Calculated properties

| compound | space group | case | method | remark | defect–dislocation interaction energy at defect charge q = +1, with attraction counted as positive [eV] |
|---|---|---|---|---|---|
| SiC | F-43m | interstitial Li at the Si core of the Lomer edge dislocation, Burgers vector 1/2⟨110⟩, line along ⟨110⟩, glide plane (001), core structure: 5/7 ring, one defect per 12.3 Å of line | dielectric-dependent r2SCAN hybrid on r2SCAN geometries | the same calculation in r2SCAN missed its lab check in Si; the crystal between the cell's cores is strongly sheared | 1.65 |